First-principles data

MgCd7Te8 (F-43m), Dy on Cd's site, site 4b at 0.5 0.5 0.5, in the growth that favours it most
functional: r2SCAN+rVV10 with HSE06 band edges
remark: further charges may be stable
defect formation energy ΔHD,q (q = -1, EF = EV): 4.08 eV